DFT results

- Sn$_2$Ir$_2$Mg in P$\bar{3}$m1, No. 164: DFT (r2SCAN) bulk modulus 140 GPa
- La$_5$S$_4$Cl in I4/m, No. 87: DFT (r2SCAN) bulk modulus 79 GPa
- ZnBa$_2$F$_6$ in Cmce, No. 64: DFT (r2SCAN) bulk modulus 70 GPa
- RbIO4 in I41/a: DFT (r2SCAN) bulk modulus 23 GPa
- SnMgNa$_2$ in P6$_3$/mmc, No. 194: DFT (PBE) bulk modulus 23 GPa
- Rb$_2$O$_2$ in P$\bar{6}$2m, No. 189: DFT (r2SCAN) bulk modulus 32 GPa
- SnPtTe in P2$_1$3, No. 198: DFT (r2SCAN) bulk modulus 106 GPa
- YbFeB4 in Cmmm: DFT (r2SCAN) bulk modulus 192 GPa
- NdRe2Si2B in P4/mmm: DFT (r2SCAN) bulk modulus 187 GPa
- TiCr$_2$O$_5$ in C2/c, No. 15: DFT (r2SCAN) bulk modulus 205 GPa
- Fe$_2$RbCl$_2$F$_5$ in Cmcm, No. 63: r²SCAN+rVV10 bulk modulus 31 GPa
- florenskyite (FeTiP), without spin polarization: DFT (r2SCAN) bulk modulus 231 GPa
- NiSiP$_4$ in P2$_1$/c, No. 14: DFT (r2SCAN) bulk modulus 134 GPa
- Pd2Tl in Pnma: DFT (r2SCAN) bulk modulus 129 GPa
- Be$_3$Ti$_4$Si$_3$ in Pmmm, No. 47: DFT (r2SCAN) bulk modulus 142 GPa
- MnYbB$_4$ in Cmmm, No. 65: DFT (r2SCAN) bulk modulus 186 GPa
- Lu2C in R-3m: DFT (r2SCAN) bulk modulus 78 GPa
- AuCu$_2$CsTe$_2$ in C2/m, No. 12: r²SCAN+rVV10 bulk modulus 37 GPa
- Au$_3$K$_3$As$_2$ in R$\bar{3}$m, No. 166: r²SCAN+rVV10 bulk modulus 29 GPa
- Fe$_3$TaB$_2$ in P6/mmm, No. 191: DFT (PBE) bulk modulus 278 GPa
- IrOsLu$_2$ in Fm$\bar{3}$m, No. 225, without spin polarization: DFT (PBE) bulk modulus 147 GPa
- Mo6IrSi in Pm-3: DFT (PBE) bulk modulus 266 GPa
- Be$_3$CuRu$_2$ in P$\bar{3}$m1, No. 164, without spin polarization: DFT (r2SCAN) bulk modulus 209 GPa
- Al$_3$CoSc$_3$Si$_2$ in P$\bar{6}$2m, No. 189: DFT (r2SCAN) bulk modulus 115 GPa